ωB97M-V//ωB97X-D3(BJ) gives the gas-phase dissociation AlMe(NMe2)2 → AlMe(NMe2) + NMe2 (remark: not checked against measurements) a bond dissociation energy at 0 K of 4.01 eV.
r2SCAN+rVV10 gives SiMe3(NHSiMe3) adsorbed on bare MgO(100) (coverage 0.71 per nm², intact) a d_min(H_ads···Mg_surf), nonbonded of 2.55 angstrom.
ωB97M-V//ωB97X-D3(BJ) predicts that the gas-phase dissociative ionization e⁻ + Ta(NtBu)H → Ta(NtBu)⁺ + H + 2 e⁻ (remark: not checked against measurements; a ground state's spin is unsure; spin-contaminated; lacks the spin-orbit correction) has an Eth (thermochemical, 0 K) of 9.42 eV.
PBEsol gives S substituting for Ni at the Σ11 (113)[1-10] symmetric tilt grain boundary in fluorite NiSi2 (one solute atom per 0.72 nm²) (remark: not checked against measurements; the solute relaxes over 1 Å off that site) a solute binding energy at the most stable site relative to a substitutional site in bulk NiSi2, negative if bound of -1.78 eV.